Q: What does DFT-r2SCAN give for La2Al2GeS8 (Cmc2_1, no. 36)?
A: The elastic constant (C44) is 18.6 GPa, the elastic constant (C55) is 23.4 GPa and the elastic constant (C66) is 34.5 GPa.